Computed values

Task: estimate the HSE06 hybrid DFT result for a neutral missing chlorine atom (site 1 of 3) in monoclinic Cl3MoO (C2) (relative to the pure elements, supercell of 30 atoms) (remark: doubtful: it includes the strain energy of another functional's geometry).
Answer: formation energy 2.8 eV

Task: estimate the r2SCAN+SOC result for a neutral missing niobium atom (site 2 of 3) in tetragonal Ta-Nb compound Ta3Nb5 (P4/mmm) (Nb-rich limit, 32-atom supercell) (remark: doubtful: it includes the strain energy of another functional's geometry).
Answer: formation energy 3.1 eV

Q: What does DFT (PBEsol) give for a neutral Te vacancy in In2TeSe (R-3m) (28-atom cell, from the pure elements)?
A: The formation energy is 1.2 eV.

Q: What does MS-B86bl give for a neutral gallium-on-phosphorus antisite in orthorhombic AlGaNP (Pmn21) (relative to the pure elements, supercell of 32 atoms) (remark: doubtful: it includes the strain energy of another functional's geometry)?
A: The formation energy is 2.4 eV.